Calculated properties

compound & symmetry & case & method & electronic DOS g(E$_F$) [states/eV per atom] \\
\hline
La$_2$NiZnS$_6$ & R$\bar{3}$, rhombohedral & (0001) biaxial strain, ε = +3% & LAK & 0.330 \\